DFT results

compound & symmetry & system & theory & remark & result \\
\hline
AlN & - & N_Al defect, charge +1, spin 1/2, about Cs symmetry, nucleus: Al with 4 N at 1.86 to 1.98 Å, 2.85 Å from the atom with the most spin, mean of 2 alike & PBEsol on HSE06 geometries & the isotropic part lacks core polarization & a_iso(²⁷Al) 6.64 MHz; axial hyperfine coupling constant b of ²⁷Al with A∥ = a + 2b 1.44 MHz \\
the 180° domain wall on (11-20) in wurtzite MgTe & - & the armchair inversion boundary & r2SCAN+rVV10 & not checked against measurements & domain wall formation energy (DWE) 86.1 mJ/m²; activation energy per unit area for moving the entire domain wall one step 85.8 mJ/m²; depinning field for rigid motion of the whole domain wall at 0 K 20 MV/cm; ΔP across the domain wall 87.7 μC/cm² \\
hydroxylated m-ZrO2(-111), bridging OH coverage 4.5 nm⁻² & - & reaction MoCp2H2 → MoH(C5H5)2* + H* (MoCp2H2 = bis(cyclopentadienyl)dihydridomolybdenum), 1.33 nm² surface unit cell & rev-vdW-DF2//r2SCAN+rVV10 & r2SCAN+rVV10 missed its lab check on barriers; includes a rearrangement of the surface & activation energy Ea referenced to the adsorbed state 2.28 eV \\
gas-phase reaction Zr(nBu)(NMe2)3 → Zr(NMe2)3 + nBu & - & - & r2SCAN-D4//PBE0-D3(BJ) & not checked against measurements & BDE at 298 K 264.1 kJ mol⁻¹ \\
aqueous conversion of [SbF2(OH)(H2O)2] (distorted square pyramidal, singlet) to [SbF2(OH)(H2O)] (seesaw, singlet) & - & reaction balanced with liquid water & ωB97M-V/SMD//B3LYP-D4 with no outer waters & not checked against measurements & standard Gibbs free energy change at 25 °C -10.6 kJ mol⁻¹ \\
α-cristobalite SiO2(101) with 4.9 single silanols per nm² & - & Cl atom (in C3H7Cl2Si; bonded to Si; accepting an H bond from O; one of 2 alike) of the adsorbed product of the step O-H* + Si(nPr)Cl3 → O-Si(nPr)Cl2* + HCl, coverage 0.61 per nm² & r2SCAN ΔSCF on r2SCAN+rVV10 geometries & its lab check passed, but had no case like this; the product may have lower forms & Cl 2p3/2 core ionization energy (relative to the vacuum level of the surface with no adsorbate, calibrated using one experimental peak) 205.76 eV \\
β-Si3N4 & P63/m & Ge on Si's site next to a vacancy of Si, charge -1, spin 1/2, about C1 symmetry, nucleus: N with 3 Si at 1.73 to 1.75 Å, 2.84 Å from the atom with the most spin & r2SCAN on HSE06 geometries & in a test radical the isotropic part was over 25% off the all-electron value & isotropic part of the nitrogen-14 hyperfine tensor 3.31 MHz; ¹⁴N dipolar HFCC A_dip (A∥ = A_iso + 2A_dip) 1.53 MHz \\
gas-phase dissociative ionization e⁻ + GaMe2Br → GaMeBr + CH3⁺ + 2 e⁻ & - & - & r2SCAN-D4//ωB97X-D3(BJ) & not checked against measurements & thermochemical threshold at 0 K 13.06 eV \\
gas-phase dissociation SbH2(OEt) → SbH(OEt) + H & - & - & PBE0-D3(BJ)//ωB97X-D3(BJ) & not checked against measurements & BDE(0 K) 2.65 eV \\
t-Hf0.5Zr0.5O2 (110) slab in vacuum (P42/nmc, 6 cation layers) & - & 1 H2O adsorbed on each side of the slab per 26 Å² cell, Hf and Zr on alternating planes, indexed to a 3.6 × 3.6 × 5.2 Å bulk cell & r2SCAN on r2SCAN+rVV10 geometries & not checked against measurements & bulk energy difference ΔE, parent phase minus monoclinic (P21/c) phase 114.1 meV per cation \\
interstitial C at the coincidence interface of tetragonal WSi2(110) with Ti-terminated TiN(111) & - & one solute atom per 0.71 nm², matched at 4:9 surface cells, rotated by 0.2°, TiN strained by 1.2% and 0.4% & DFT (r2SCAN) & this method missed its lab check; an idealized interface, with no sites tried inside the TiN; the conductor would break within itself first & ΔW_sep per solute atom (Rice-Wang), solute on the WSi2 fracture surface, negative for embrittlement -0.87 eV; solute effect on work of separation, ΔW_sep per unit area, solute on the WSi2 cleavage surface -0.20 J m-2 \\
MoOI3(a) → MoI3(a) + O(a) on the Mo(110) facet & - & - & harmonic transition-state theory on rev-vdW-DF2 & this method missed its lab check on barriers; a bond is so stretched that an adsorbate may be little more than its pieces; further bonds break past the saddle & log10 of the backward rate constant in site⁻¹ s⁻¹ at 300 °C and unit coverages 8.3 \\